Compound & Case & Functional & Average lateral strain [%] \\
\hline
stannite copper zinc tin sulfide & uniaxially strained by -1% along [001] & PBE & 0.379 \\